Computed values

* trigonal InSbSe (space group P-3m1): r2SCAN+rVV10 density 5.54 g/cm³, energy above competing phases 27 meV/atom, cohesive energy 3.12 eV/atom
* monoclinic Ca7NbSi2N9 (space group P2_1/m): r2SCAN meta-GGA density 3.46 g/cm³, energy above competing phases -30 meV/atom, cohesive energy 5.26 eV/atom
* monoclinic ZrNbTe4 (space group C2/m): r2SCAN meta-GGA density 6.35 g/cm³, energy above competing phases 50 meV/atom, cohesive energy 4.29 eV/atom, states at Fermi level 0.49 per eV per atom
* LiTlHPO3 (space group C2): r2SCAN+rVV10 density 5.12 g/cm³, energy above competing phases 1 meV/atom, cohesive energy 4.44 eV/atom [experimental value: density 4.91 g/cm³ (monoclinic, single crystal)]
* tetragonal Ca3Al2O6 (C3A) (space group I4/mmm): r2SCAN meta-GGA density 3.56 g/cm³, energy above competing phases 42 meV/atom, cohesive energy 6.02 eV/atom [experimental value: Ca3Al2O6 (cubic, Pa-3): density 3 g/cm³ (theoretical density)]
* Ho3CoSi2 (space group Pnma): r2SCAN meta-GGA density 7.96 g/cm³, energy above competing phases 17 meV/atom, states at Fermi level 0.53 per eV per atom
* SrZrSi2O7 (space group P21/c): r2SCAN meta-GGA density 3.91 g/cm³, energy above competing phases 9 meV/atom, cohesive energy 6.68 eV/atom
* monoclinic Ag16CuZn7Sn8Te8S24 (space group Cm): r2SCAN+rVV10 density 5.33 g/cm³, energy above competing phases 80 meV/atom, cohesive energy 3.31 eV/atom, states at Fermi level 0.20 per eV per atom
* monoclinic Ca3PbTi8F40 (space group Cm): PBE0 density 2.89 g/cm³, energy above competing phases 22 meV/atom
* L12 NbZn3: r2SCAN meta-GGA density 8.08 g/cm³, cohesive energy 2.91 eV/atom, states at Fermi level 0.323 per eV per atom
* face-centered cubic ruthenium metal: r2SCAN meta-GGA density 12.38 g/cm³, energy above competing phases 124 meV/atom, cohesive energy 6.17 eV/atom, states at Fermi level 1.05 per eV per atom [experimental value: Ru (P63/mmc): cohesive energy 642.7 kJ/mol (atomisation enthalpy at 298 K); Ru (hexagonal, P63/mmc): density 12.45 g/cm³]
* tetragonal Tb5Au2Bi (space group I4/mcm): r2SCAN meta-GGA density 10.70 g/cm³, energy above competing phases 12 meV/atom, states at Fermi level 0.80 per eV per atom
* rhombohedral CaTi(BO3)2 (space group R-3): r2SCAN meta-GGA density 3.27 g/cm³, energy above competing phases 7 meV/atom, cohesive energy 6.66 eV/atom
* Zr2Ir3In2 (space group R-3m): r2SCAN meta-GGA density 12.28 g/cm³, energy above competing phases 0 meV/atom, cohesive energy 6.09 eV/atom, states at Fermi level 0.27 per eV per atom
* rhombohedral CaDyZn17 (space group R3m): r2SCAN meta-GGA density 7.37 g/cm³, energy above competing phases 8 meV/atom, states at Fermi level 0.23 per eV per atom
* monoclinic Ba2BiTaO6: r2SCAN meta-GGA density 8.01 g/cm³, energy above competing phases 10 meV/atom, cohesive energy 5.91 eV/atom
* hexagonal V36Rh17PdC18 (space group P-6m2): r2SCAN meta-GGA density 7.92 g/cm³, energy above competing phases 16 meV/atom, cohesive energy 6.12 eV/atom, states at Fermi level 0.78 per eV per atom
* cubic Sc4Co7Ge6 (space group Im-3m): r2SCAN meta-GGA density 7.18 g/cm³, energy above competing phases -27 meV/atom, cohesive energy 4.80 eV/atom, states at Fermi level 0.30 per eV per atom
* monoclinic Bi11CrF36 (space group C2): DFT (PBEsol) density 8.13 g/cm³, energy above competing phases 47 meV/atom
* monoclinic La4Mg7Ge6 (space group C2/m): DFT (PBEsol) density 4.89 g/cm³, energy above competing phases -16 meV/atom, states at Fermi level 0.49 per eV per atom
* rhombohedral Zn7Ni8SnO16 (space group R-3m): HSE06 hybrid DFT density 6.88 g/cm³, energy above competing phases 168 meV/atom
* tetragonal MnGaAl2 (space group I4/mmm): r2SCAN meta-GGA density 5.07 g/cm³, energy above competing phases 23 meV/atom, cohesive energy 3.49 eV/atom, states at Fermi level 0.33 per eV per atom
* tetragonal Y2SnTe (space group P4/mmm): r2SCAN+rVV10 density 5.98 g/cm³, energy above competing phases 19 meV/atom, cohesive energy 4.94 eV/atom, states at Fermi level 0.24 per eV per atom
* tetragonal CoNi6Al (space group P4/mmm): r2SCAN meta-GGA density 8.42 g/cm³, energy above competing phases 14 meV/atom, cohesive energy 4.73 eV/atom, states at Fermi level 0.68 per eV per atom
* monoclinic Cu7Au3 (space group C2/m): r2SCAN meta-GGA density 12.89 g/cm³, energy above competing phases 6 meV/atom, cohesive energy 3.78 eV/atom, states at Fermi level 0.27 per eV per atom
* Sr8YMn15Sb16 (space group Cm): r2SCAN+rVV10 density 5.24 g/cm³, energy above competing phases 38 meV/atom, cohesive energy 3.59 eV/atom, states at Fermi level 0.31 per eV per atom
* tetragonal LaAuBi2 (space group P4/nmm): rev-vdW-DF2 density 11.26 g/cm³, energy above competing phases 34 meV/atom, states at Fermi level 0.40 per eV per atom
* hexagonal TaNi7 (space group P-6m2): r2SCAN meta-GGA density 10.91 g/cm³, energy above competing phases 80 meV/atom, cohesive energy 5.16 eV/atom, states at Fermi level 0.96 per eV per atom
* monoclinic Bi3InSn2Se8 (space group C2/m): r2SCAN+rVV10 density 6.76 g/cm³, energy above competing phases 8 meV/atom, cohesive energy 3.26 eV/atom [experimental value: density 6.954 g/cm³ (monoclinic, calculated from X-ray cell)]
* orthorhombic LaYbSe3 (space group Cmcm): r2SCAN+rVV10 density 6.81 g/cm³, energy above competing phases 34 meV/atom, cohesive energy 5.05 eV/atom, states at Fermi level 0.30 per eV per atom
* trigonal BiSiTe3 (space group P-31m): r2SCAN+D4 density 6.04 g/cm³, energy above competing phases -38 meV/atom
* orthorhombic Zn4Si2O7(OH)2·H2O (space group Imm2): r2SCAN meta-GGA density 3.48 g/cm³, energy above competing phases 14 meV/atom, cohesive energy 4.51 eV/atom [experimental value: density 3.45 g/cm³ (hemimorphite, mineral specific gravity)]